Formula, Space group, Method, Remark, E_form [eV/atom]
Zr₃Ru₂WSi₃, Amm2, DFT-PBEsol, doubtful: it includes the strain energy of another functional's geometry, -0.89
ordered Sb₂SeS₀.₅Te₁.₅, C2/m, DFT-PBEsol, -, -0.18